According to DFT-PBEsol, monoclinic ZrTi$_3$Co$_4$Ge$_4$ (Cm) has an E$_f$ of -0.64 eV atom⁻¹.
According to MACE-MPA-0 (machine-learned potential), tetragonal VCrFe$_5$ (I4mm) has a ΔE$_{mix}$ vs. I4/mmm Cr$_2$Fe$_5$ and I4/mmm V$_2$Fe$_5$ of 0.137 meV atom⁻¹.
According to DFT-PBEsol, a (11$\bar{2}$0) slab of rhombohedral W$_4$Mo$_3$ (R3m) (6.7 Å thick layer) has an E$_{surf}$ of 3.47 J/m^2.
At the r²SCAN-L level, Co6AgIrAl8 (Pm-3m, No. 221) (remark: doubtful: it includes the strain energy of another functional's geometry) shows a ΔE$_{mix}$ vs. Im$\bar{3}$m Co$_3$AgAl$_4$ and Im$\bar{3}$m Co$_3$IrAl$_4$ of -9.040 meV atom⁻¹.